DFT results

## the gas-phase dissociative electron attachment e⁻ + WCl5(SMe2) → WCl4(SMe2)⁻ + Cl
r2SCAN-D4//ωB97X-D3(BJ) results
remark: not checked against measurements
0 K thermochemical threshold energy: 0.95 eV

## the gas-phase dissociative electron attachment e⁻ + Sn(OtBu)3 → Sn(OtBu)2 + OtBu⁻
ωB97M-V//ωB97X-D3(BJ) results
remark: not checked against measurements
0 K thermochemical threshold energy: -0.31 eV

## the gas-phase ion-pair formation e⁻ + CHFClBr → CHClBr⁺ + F⁻ + e⁻
B2GP-PLYP-D3(BJ)//ωB97X-D3(BJ) results
remark: not checked against measurements
0 K thermochemical threshold energy: 9.29 eV

## gas-phase ion-pair formation e⁻ + Ga(Me-amd) → Ga⁺ + Me-amd⁻ + e⁻, Me-amd: N,N'-dimethylacetamidinato
CCSD(T)//ωB97X-D3(BJ) results
remark: not checked against measurements
0 K thermochemical threshold energy: 7.93 eV

## the gas-phase dissociative electron attachment e⁻ + AsH2Et → AsHEt + H⁻
PBE0-D3(BJ)//ωB97X-D3(BJ) results
remark: not checked against measurements
0 K thermochemical threshold energy: 2.43 eV

## loss of Cl⁻ from GeClI2 on gas-phase electron attachment to leave neutral GeI2
r2SCAN-D4//ωB97X-D3(BJ) results
remark: not checked against measurements
0 K thermochemical threshold energy: -1.19 eV

## loss of F⁻ from CH3CHF2 on gas-phase electron attachment to leave neutral CH3CHF, parent molecule: 1,1-difluoroethane
ωB97M-V//ωB97X-D3(BJ) results
remark: not checked against measurements
0 K thermochemical threshold energy: 1.85 eV

## the gas-phase dissociative electron attachment e⁻ + MoHF2 → MoHF⁻ + F
CCSD(T)//ωB97X-D3(BJ) results
remark: not checked against measurements
0 K thermochemical threshold energy: 4.03 eV